Calculated properties

Pt3Sn/Ru/Pt(111) at −1.2% strain, 100 °C was studied in RPBE, where its d-band centre position Ed equals -2.68 eV, its minimum energy change for swapping with a second-layer atom equals 0.77 eV and its ΔE_ads(CO) equals -0.749 eV.
Rh3Ni/Ru(0001) (ε = −1.7%, T = 250 °C) was studied in VASP (RPBE), where its d-band centre position Ed equals -1.86 eV, its minimum energy change for swapping with a second-layer atom equals 0.28 eV, its ΔE_ads(CO) equals -1.47 eV and its ν_C–O (on-top CO) equals 2032 cm-1.
Within RPBE, Pt/Os(0001) at −2% strain, 285 °C is found to have a d-band centre position Ed of -2.65 eV, a minimum energy change for swapping with a second-layer atom of 1.21 eV and a ΔE_ads(CO) of -0.733 eV.
Ru/Re(0001) (ε = −2%, T = 100 °C) was studied in RPBE, where its d-band centre position Ed equals -1.64 eV, its minimum energy change for swapping with a second-layer atom equals 0.46 eV and its ΔE_ads(CO) equals -1.37 eV.
Within our DFT code (PBE), Rh/Ir(111) (ε = +1%, T = 150 °C) is found to have a d-band centre position Ed of -1.98 eV, a minimum energy change for swapping with a second-layer atom of 0.00 eV, a ΔE_ads(CO) of -1.86 eV and a ν_C–O (on-top CO) of 2025 cm-1.
Within our DFT code (PBE), Au/Pd(111) under −2% strain is found to have a d-band centre position Ed of -3.48 eV, a minimum energy change for swapping with a second-layer atom of 0.21 eV, an oxygen reduction overvoltage of 0.910 V and an electrochemical dissolution potential of 1.60 V.
Pt/Rh/Pd(111) (ε = −1%) was studied in VASP (RPBE), where its d-band centre position Ed equals -2.21 eV, its minimum energy change for swapping with a second-layer atom equals 0.19 eV, its offset of OH above the linear scaling relation equals 0.16 eV, its oxygen reduction overvoltage equals 0.590 V and its HER overpotential η_HER equals 0.12 V.
the −1% strained Rh3Cu/Ru(0001) surface was studied in VASP (RPBE), where its d-band centre position Ed equals -1.74 eV, its minimum energy change for swapping with a second-layer atom equals 0.52 eV, its offset of OH above the linear scaling relation equals -0.06 eV and its oxygen reduction overvoltage equals 1.35 V.